SmBN<sub>2</sub> in R-3c by HSE06 (remark: 4f levels left out) → calculated E<sub>g</sub>^dir 3.35 eV
tetragonal Na₂ZnGeS₄ in I4̄ by r²SCAN → calculated E<sub>g</sub>^dir 3.06 eV
BaGe<sub>4</sub>O<sub>9</sub> in P321 by HSE06 → calculated E<sub>g</sub>^dir 5.20 eV
Li<sub>2</sub>BeSiO<sub>4</sub> in Pc by HSE06 → calculated E<sub>g</sub>^dir 8.32 eV
La4WSi5O18 in P1 by HSE06 → calculated E<sub>g</sub>^dir 2.80 eV
Sn4TeSe3 in Pm by HSE06 → calculated E<sub>g</sub>^dir 1.20 eV, calculated band gap with SOC 0.76 eV
Sr-åkermanite (Sr2MgSi2O7) in P-421m by HSE06 → calculated E<sub>g</sub>^dir 6.68 eV
Ge<sub>2</sub>SiO<sub>6</sub> in C2/c by HSE06 → calculated E<sub>g</sub>^dir 6.12 eV